gaseous AlH3(AsH3)⁺, doublet, cation of: (arsine)trihydridoaluminium / ωB97X-D3(BJ) / maximum Hirshfeld spin population on a single terminal H atom bonded to the central Al: 0.30 / Hirshfeld spin population on the arsine ligand: 0.03